DFT results

| Crystal | System | Method | Remark | Segregation energy of the most favorable segregation site, with respect to an interstitial site in bulk RhAl (negative for binding) [eV] |
|---|---|---|---|---|
| fluorine atom occupying an interstitial hole at the Σ3 (111)[1$\bar{1}$0] symmetric tilt CSL boundary in CsCl-structure RhAl | one segregated atom for every 0.61 nm² of boundary | r2SCAN | not checked against measurements | -2.11 |